Simulation summary

With RPBE//rev-vdW-DF2, we obtain for the reaction Ir(EtCp)(chd)* + O* → Ir(chd)* + cyclo[C(CH2CH3)(O)CHCHCHCH]* on Ir(111) precovered with 7.4 O per nm² (1.61 nm² cell, chd: 1,3-cyclohexadiene) (remark: includes a transfer of charge that depends on the cell, and is probably overstated; an adsorbed state may be short-lived; the path may rise further; only an estimate, as no saddle converged) an activation barrier from the separately adsorbed reactants of 2.29 eV.
With rev-vdW-DF2, we obtain for the band of the Si-O stretch of OH bonded to Si (mixed with the bend of OH bonded to Si; motion of the slab's own bonds; the higher in wavenumber of 2 such; one mode per cell) at the reacting site before the step O-H* + SiMe3(OEt) → O-SiMe2(OEt)* + CH4 on a-SiO2 (4.1 OH/nm²) (simulation cell of 1.5 nm²) (remark: such values missed their lab check in r2SCAN+rVV10; one small patch, and a learned potential made the glass) a harmonic wavenumber of 1039 cm-1.
With r²SCAN, we obtain for hexagonal CdSe in P63mc (WZ, (0001)[1-100] shear loading, other σ_ij = 0) a lowest phonon frequency (over a small supercell's wavevectors without the translations, negative if imaginary, at 24.5% shear strain) of 0.43 THz.
With rev-vdW-DF2, we obtain for substitutional Pd at the Ti site 1.3 Å below the Al-terminated γ-TiAl(110) surface (indexed on the four-atom unit cell) (remark: this method missed its lab check on pure metals) a substitution energy (Pd taken from solid Pd, Ti returned to solid Ti) of -0.61 eV and a segregation energy (from the like site 4.2 Å deep, negative if this site is favored) of -0.21 eV.
Calculations on yttrium diffusion via vacancies in cubic W in Pm-3n (occupying the W lattice site, associated with a missing W atom) with optB86b-vdW on r2SCAN geometries (remark: not checked against measurements) yield a migration barrier (along [010]) of 4.08 eV, a upper bound on the migration barrier (in all three dimensions) of 4.67 eV, a top of the highest hop in which the guest moves (above the lowest guest-vacancy pair) of 4.08 eV and a solute-vacancy binding energy (positive if they attract) of 1.99 eV.
With r²SCAN, we obtain for the complex formed by hydrogen at an interstitial site and an iron dopant on a gallium site (H_i–Fe_Ga) in wurtzite GaN (N↑ − N↓ equivalent to 5 μB at q = +1 and 4 μB at q = 0, higher-lying local minimum at q = +1) (remark: one vibration describes it poorly; such values missed their lab check) a Huang Rhys factor (charge +1, from the geometry of charge 0) of 9.6, an effective phonon energy (charge +1, along the +1/0 configuration coordinate) of 47 meV, a Huang Rhys factor (charge 0, from the geometry of charge +1) of 23 and an effective phonon energy (charge 0, along the +1/0 configuration coordinate) of 52 meV.
With r2SCAN on HSE06 geometries, we obtain for the complex formed by a silicon dopant on an aluminum site and a carbon dopant on an oxygen site (Si_Al–C_O) in α-Al2O3 in R-3c (net charge +1, spin quantum number 1, approx. C1 local symmetry) a net spin on all the Al atoms of 0.16 electrons, a net spin on all the C atoms of 1.43 electrons, a net spin on all the O atoms of 0.41 electrons and a net spin on all the Si atoms of 0.00 electrons.
With ωB97X-D3(BJ), we obtain for gaseous Fe(CO)3(py) (name: tricarbonyl(pyridine)iron) a zero-point energy of 3.139 eV.
With PBEsol on HSE06 geometries, we obtain for an iron dopant on a silicon site (Fe_Si) in zinc-blende SiGe in F-43m (an ordered alloy, charge -2, spin 2, about Td symmetry, nucleus: Ge with 3 Si at 2.38 to 2.39 Å and 1 Fe at 2.43 Å, 2.43 Å from the atom with the most spin, mean of 4 alike) (remark: a mean over unlike nuclei or directions; the isotropic part lacks core polarization) an isotropic ⁷³Ge hyperfine coupling a of -2.58 MHz and an axial ⁷³Ge hyperfine coupling b (A∥ = a + 2b) of -0.78 MHz.
With rev-vdW-DF2, we obtain for 1L-InSe on polar 1L α-In2Se3 (1×1/1×1 interface, polar sheet strained to commensurability, its P toward InSe, contact on its CN = 4 side) (remark: not checked against measurements; sensitive to the choice of valence shells) an interlayer binding energy of 16.14 meV/Å² and an interlayer spacing between the facing atomic planes of 2.950 Å.
Calculations on a germanium dopant on an yttrium site (Ge_Y) in cubic Y2O3 (6-coordinate Y site, mean Y–O bond length 2.28 Å, spin-only moments 0 μB (charge -1) and 1 μB (charge -2), charge -1 in a higher-lying local minimum) with DD-r2SCAN (remark: such values missed their lab check) yield a vertical photoionization energy (electron release from charge -2) of 2.79 eV.
Calculations on Al-site-doped AlSb (F-43m) with 2.7×10²⁰ Cd atoms per cm³ (1.56% of that sublattice) (non-SOC calculation, ordered array of charge-neutral dopants, undoped r2SCAN+rVV10 cell parameters) with r²SCAN (remark: not checked against measurements) yield an energy of the conduction valley at L relative to the band edge (undoped host) of 0.229 eV, a change on doping in the energy of the conduction valley at L relative to the band edge of -0.004 eV, an energy of the conduction valley at Γ relative to the band edge (undoped host) of 0.626 eV and a change on doping in the energy of the conduction valley at Γ relative to the band edge of 0.002 eV.
Calculations on the band of the rock of GeH3 bonded to Si (mixed with the motion of the slab's own bonds; 4 modes per cell) at the reacting site after the step Ge2H6(g) → GeH3* + GeH3* (at an adatom and the nearest rest atom (bare Si and bare Si)) on clean Si(111)-2 × 2 bearing adatoms (simulation cell of 1.5 nm²) with rev-vdW-DF2 (remark: the product may have lower forms) yield a harmonic wavenumber (intensity-weighted mean) of 432 cm-1.
With HSE06 on r2SCAN geometries, we obtain for an In atom (bonded to 6 O; 3.57 Å from the defect) at an O vacancy holding one H (charge +1; as H on metal; the missing O was bonded to 3 In and 1 Zn; nearest metals Zn at 2.0 Å, In at 2.3 Å, In at 2.4 Å, In at 2.8 Å and In at 2.8 Å) in a-InGaZnO (In:Ga:Zn = 5:1:6) (remark: such values missed their lab check, which had only other elements; a learned potential made the glass) a quadrupole coupling C_Q of ¹¹⁵In of 228 MHz.
Calculations on a single interstitial Pt atom in a-InGaZnO4 (E_F − E_VBM = E_g/2) with r²SCAN (remark: not checked against measurements; a learned potential made the glass) yield a most stable charge state of 2 e.
Calculations on an O atom (bonded to C, and to Ru of the surface; accepting an H bond from O) of intact adsorbed 2,2,6,6-tetramethyl-3,5-heptanedione (enol) on uncovered (0001) face of ruthenium (surface concentration Γ = 0.63 nm⁻²) with r2SCAN ΔSCF on r2SCAN+rVV10 geometries (remark: not checked against measurements) yield a core-level O 1s binding-energy shift (relative to O bonded to C in gaseous Hthd, after adding the adsorbate-free surface's work function) of -1.41 eV, an initial-state part of the O 1s shift (relative to O bonded to C in gaseous Hthd, after adding the adsorbate-free surface's work function) of 1.38 eV and a final-state (screening) part of the O 1s shift (relative to O bonded to C in gaseous Hthd, after adding the adsorbate-free surface's work function) of -2.79 eV.
Calculations on Si–Si bond scission by OH⁻ in water for the silicon model cluster Si(SiH3)(OH)2–SiH3 (2 additional explicit water molecules, 1 M etchant, associative mechanism) with DLPNO-CCSD(T)/CBS//B3LYP-D4 plus ωB97M-V/SMD solvation (remark: this method missed its lab check) yield a Gibbs energy of the reactant complex relative to the separated reactants (25 °C) of -26.1 kJ/mol, a Gibbs energy of the first transition state relative to the separated reactants (Si-O forms, 25 °C) of 26.5 kJ/mol, a Gibbs energy of the first intermediate relative to the separated reactants (adduct, 25 °C) of 3.2 kJ/mol, a Gibbs energy of the second transition state relative to the separated reactants (Si-Si breaks, 25 °C) of 8.2 kJ/mol, a Gibbs energy of the second intermediate relative to the separated reactants (with the bond broken and a new group on the center, 25 °C) of -25.2 kJ/mol and a Gibbs energy of the third transition state relative to the separated reactants (H transfer, 25 °C) of -23.2 kJ/mol.
Calculations on Se on O's site in bixbyite In2O3 in Ia-3 (net spin 1 μB at charge +5 and 0 μB at charge +4) with DD-r2SCAN (remark: it has rearranged away from the named sites; one charge is never the lowest (negative U); an unsure charge correction; such values missed their lab check) yield an emission width at 0 K (electron capture at charge +5) of 0.43 eV.
Calculations on the gas-phase dissociative ionization e⁻ + MoCpH(CO) → MoCpH⁺ + CO + 2 e⁻ with CCSD(T)//ωB97X-D3(BJ) (remark: not checked against measurements; some of this molecule's thresholds have a large triples correction) yield a thermochemical threshold energy at 0 K of 8.26 eV.
With rev-vdW-DF2, we obtain for the sublimation 1/2 Fe2(StBu)2(NO)4(s) → FeC4H9N2O2S(g) (molecular crystal, space group C2/m, 1 formula unit per primitive cell) (remark: this method missed its lab check on differences between like compounds; probably too high, as the crystal has no thermal expansion or disorder) a sublimation entropy at 298 K and 1 bar of 232 J/(mol K).
Calculations on an O atom (neighbours Ga at 1.84 Å (which has 4 O), Zn at 1.92 Å (4 O), In at 2.07 Å (5 O)) in low-density a-InGaZnO4 (ρ = 5.53 g/cm³) (undefected host, quenched structure no. 8, broadening width 1 eV, energies corrected to reproduce the experimental peak in ZnO) with r2SCAN with a full core hole (remark: such values missed their lab check; a learned potential made the glass) yield an onset of the O K-edge absorption (where the cross-section reaches 0.25 Mb) of 532.48 eV, a centroid of the O K-edge absorption (over 528 to 548 eV) of 538.43 eV and a peak energy of the O K-edge absorption (the only peak) of 535.0 eV.
With r²SCAN, we obtain for an O atom (bonded to 3 In and 1 Zn; 2.66 Å from the defect) at an O vacancy holding one H (charge +1; as H on metal; the missing O was bonded to 1 In, 1 Ga and 2 Zn; nearest metals Ga at 1.8 Å, Zn at 2.2 Å, In at 2.5 Å, Zn at 2.9 Å and Ga at 3.2 Å) in a-InGaZnO (In:Ga:Zn = 1:1:2) (remark: such values missed their lab check; a learned potential made the glass; the sign means little, as η is near 1) a quadrupole coupling C_Q of ¹⁷O of 1.68 MHz and a field-gradient asymmetry η of 0.97.
Calculations on an O atom (bonded to 4 In; 3.91 Å from the defect) at an O vacancy (charge +2; the missing O was bonded to 3 In and 1 Zn; nearest metals Zn at 2.1 Å, In at 2.4 Å, In at 2.5 Å, In at 2.6 Å and In at 3.1 Å) in a-InZnO (In:Zn = 5:1) with LAK on r2SCAN geometries (remark: such values missed their lab check; a learned potential made the glass; the sign means little, as η is near 1) yield a quadrupole coupling C_Q of ¹⁷O of -1.09 MHz.
With r2SCAN+rVV10//rev-vdW-DF2, we obtain for the reaction CH3OH* → CH3O* + H* on Mo(110) precovered with 4.5 N(CH3)2 per nm² (1.12 nm² cell) (remark: not checked against measurements; the layer rearranges into a higher form than its reference, and a lower one may exist) a reaction energy (each species adsorbed separately) of -1.86 eV.